Formula, Space group, Theory, a-axis lattice constant [angstrom], Unit-cell parameter c [angstrom], ρ [g/cm^3], Nearest-neighbor distance averaged over all atoms [angstrom]
TaVO5, I4mm, PBEsol, 5.084, 9.159, 4.374, 1.796
Cd2ZnTe3, I-4m2, PBE, 4.565, 19.52, 5.493, 2.780